Simulation summary

monoclinic LaTaO₄, Ta interstitial / r²SCAN with HSE06 band edges (remark: further charges may be stable) / number of unpaired electrons (q = +5): 0.00 / number of unpaired electrons (q = +3): 0.00 / number of unpaired electrons (q = +2): 1 / number of unpaired electrons (q = +1): 0.00
C₆H₃Cl₂OTl in #14, Tl vacancy / r²SCAN+rVV10 with HSE06 band edges (remark: further charges may be stable) / number of unpaired electrons (q = 0): 1 / number of unpaired electrons (q = -1): 0.00
Y₃CuGeSe₇ in #173, Y vacancy / r²SCAN with HSE06 band edges (remark: further charges may be stable) / number of unpaired electrons (q = +1): 0.00 / number of unpaired electrons (q = -2): 1 / number of unpaired electrons (q = -3): 0.00
Sm(SeO₃)Cl in #62, S incorporated on the Cl sublattice / r²SCAN with HSE06 band edges / number of unpaired electrons (q = +3): 0.00 / number of unpaired electrons (q = +2): 1 / number of unpaired electrons (q = +1): 0.00 / number of unpaired electrons (q = 0): 1 / number of unpaired electrons (q = -1): 0.00
ScF₃ in #221, Hf incorporated on the Sc sublattice / r²SCAN with HSE06 band edges (remark: further charges may be stable) / number of unpaired electrons (q = +1): 0.00 / number of unpaired electrons (q = 0): 1
Ca2Ge in Pnma, V on Ca's site, site 4c at 0.15 0.25 0.58 / r²SCAN with HSE06 band edges / number of unpaired electrons (q = +1): 2 / number of unpaired electrons (q = 0): 3 / number of unpaired electrons (q = -1): 4
spinel Y₂MgSe₄, Mg-on-Y antisite defect / r²SCAN+rVV10 with HSE06 band edges (remark: further charges may be stable) / number of unpaired electrons (q = 0): 1 / number of unpaired electrons (q = -1): 0.00
GaAl₂N₃ in #9, N vacancy, site at 0.37 0.41 0.12, multiplicity 4, Wyckoff letter a / r²SCAN with HSE06 band edges / number of unpaired electrons (q = +3): 0.00 / number of unpaired electrons (q = +2): 1 / number of unpaired electrons (q = +1): 0.00 / number of unpaired electrons (q = 0): 1 / number of unpaired electrons (q = -1): 0.00